Calculated properties

crystal  symmetry  system  theory  phonon frequency below which 50% of the heat is carried for a grain size of 100 nm [cm^-1]  phonon frequency below which 90% of the heat is carried for a grain size of 100 nm [cm^-1]
NaGdO2  I41/amd  at 600 K  DFT (r2SCAN)  80  316